Calculated properties

TaWMo₂ (010) (Cmm2), 11.4 Å slab
functional: DFT (PBE)
work function: 4.61 eV